Computed values

| Formula | Symmetry | System | Theory | Remark | Result |
|---|---|---|---|---|---|
| monoclinic FeMn2 | C2/m | (1 0 0) face, 17.3-Å-thick slab | PBEsol | - | surface energy per unit area 3.79 J m⁻² |
| trigonal Al2Mg3Pd4 | P-3m1 | Pd-site Ni (8-fold site), site fraction 1/16 | N12 | doubtful: it includes the strain energy of another functional's geometry | substitution energy E_sub 0.82 eV |
| Ga3Al2P4As | Cm | - | r2SCAN | - | average volume per atom 20.8 Å³ per atom |
| monoclinic C6NbZr5 | C2/m | (0 1 0) face, 14.7-Å-thick slab | PBEsol | - | mean density of states in a window of roughly ±0.2 eV centred on EF 0.297 states/eV per atom |